When SiH2I2 adsorbed on Si-terminated CoSi2(111) precovered with 9.0 Cl per nm² (1.12 nm² cell) is calculated with optB88-vdW//rev-vdW-DF2 (remark: the same calculation in rev-vdW-DF2 missed its lab check on clean surfaces; the surface itself rearranges; may include a further rebuilding of the surface), the adsorption energy (negative if bound) is -0.52 eV and the change in adsorption energy from the clean surface (positive if weaker) is 0.11 eV.
We ran rev-vdW-DF2 on CH3_ad on the mixed Al–Ir termination of IrAl(110) already covered by Ir adatoms at an areal density of 15.6 nm⁻² (1.02 nm² of surface per periodic cell) (remark: this method missed its lab check on clean surfaces; an adsorbed state may be short-lived) and found that its adsorption energy (negative if bound) is -2.43 eV and its change in adsorption energy from the clean surface (positive if weaker) is -0.38 eV.
We ran optB88-vdW//rev-vdW-DF2 on C2H2 adsorbed on Al-terminated Ni2Al3(10-11) (remark: the same calculation in rev-vdW-DF2 missed its lab check) and found that its adsorption energy (negative if bound) is -2.95 eV and its formation energy (against CH4(g) and H2(g)) is 1.48 eV.
When Al(C2H5)3 adsorbed on Al-terminated Al3Ta(110) precovered with 5.0 I per nm² (1.4 nm² cell) is calculated with rev-vdW-DF2 (remark: this method missed its lab check on clean surfaces; an adsorbed state may be short-lived), the adsorption energy (negative if bound) is -0.64 eV.
We ran rev-vdW-DF2 on SiH3CH3 adsorbed on the Cl-precovered (6.9 nm⁻²), Ni/Si-terminated NiSi(111) surface (1.16 nm² of surface per periodic cell) (remark: this method missed its lab check on clean surfaces) and found that its adsorption energy (negative if bound) is -0.42 eV.
When PH3 on clean Au(111) (associative (non-dissociative) adsorption at 0.86 nm⁻²) is calculated with vdW-DF2 (remark: the same calculation in r2SCAN+rVV10 missed its lab check; the real surface's reconstruction is left out), the adsorption energy (negative if bound) is -0.52 eV.
When Ta(NMe2)5 adsorbed on GaN(0001), with NH2 on three in four of the top Ga atoms and NH3 on the rest (associative (non-dissociative) adsorption at 0.95 nm⁻²) is calculated with HSE06-D3//r²SCAN+rVV10 (remark: not checked against measurements; the slab has an unscreened polarization field), the adsorption energy (negative if bound) is -0.85 eV.
We ran r²SCAN+rVV10//rev-vdW-DF2 on NH3 adspecies on the Al termination of NiAl(100) (remark: the same calculation in rev-vdW-DF2 missed its lab check) and found that its adsorption energy (negative if bound) is -1.43 eV.
When Mo(PhEt)2 adsorbed on Mo(110) precovered with 4.6 NH per nm² (1.75 nm² cell, PhEt: ethylbenzene) is calculated with rev-vdW-DF2 (remark: this method missed its lab check on clean surfaces), the adsorption energy (negative if bound) is -1.40 eV and the change in adsorption energy from the clean surface (positive if weaker) is 0.80 eV.
When adsorbed Si2H6 on a CoSi(100) surface terminated by cobalt and silicon and already carrying 2.6 acetylacetonate ligands per square nanometer (1.56 nm² cell, acac: acetylacetonate) is calculated with optB88-vdW//rev-vdW-DF2 (remark: the same calculation in rev-vdW-DF2 missed its lab check on clean surfaces; the surface itself rearranges; the layer rearranges into a higher form than its reference, and a lower one may exist; it may split as it lands), the adsorption energy (negative if bound) is -0.62 eV.
When W(CO)6 adsorbed on bare rutile TiO2(110) (coverage 0.87 per nm², intact) is calculated with ωB97M-V//r²SCAN+rVV10 (remark: not checked against measurements; depends on the slab's thickness), the adsorption energy (negative if bound) is -0.96 eV.
When SiHCl3 on Ni-terminated δ-Ni2Si(100) (b < a < c setting) with 5.7 CO nm⁻² preadsorbed (1.05 nm² of surface per periodic cell) is calculated with RPBE//rev-vdW-DF2 (remark: the same calculation in rev-vdW-DF2 missed its lab check on clean surfaces; the layer rearranges into a higher form than its reference, and a lower one may exist; it may split as it lands), the adsorption energy (negative if bound) is 0.82 eV.
When SiF4 adsorbed on an IrSi(011) slab (axes b < a < c), Si-terminated and precovered with 10.2 F per nm² (1.57 nm² of surface per periodic cell) is calculated with r²SCAN+rVV10//rev-vdW-DF2 (remark: the same calculation in rev-vdW-DF2 missed its lab check on clean surfaces; the surface itself rearranges; the layer rearranges into a lower form than its reference; the layer has a lower arrangement that the search missed; the search may have missed a lower arrangement of the layer; may include a further rebuilding of the surface), the adsorption energy (negative if bound) is -0.27 eV and the change in adsorption energy from the clean surface (positive if weaker) is 0.06 eV.
We ran rev-vdW-DF2 on CH3 adsorbed on Si-terminated MnP-structured RhSi(011) (b < a < c) precovered with 20.2 Rh nm⁻² (1.58 nm² of surface per periodic cell) (remark: this method missed its lab check on clean surfaces) and found that its adsorption energy (negative if bound) is -2.32 eV and its change in adsorption energy from the clean surface (positive if weaker) is 0.32 eV.
We ran HSE06-D3//r²SCAN+rVV10 on HNMe2 adsorbed on fluorinated hexagonal La2O3(0001), with 15.0 F per nm² (associative (non-dissociative) adsorption at 0.83 nm⁻²) (remark: not checked against measurements; one of several forms of this termination; the surface is metastable, as it has a lower form) and found that its adsorption energy (negative if bound) is -1.17 eV.
We ran RPBE-D3//r²SCAN+rVV10 on dicobalt hexacarbonyl tert-butylacetylene adsorbed on Ge(100)-(2×1), with one Cl on each dimer atom (associative (non-dissociative) adsorption at 0.78 nm⁻²) (remark: not checked against measurements) and found that its adsorption energy (negative if bound) is -0.57 eV.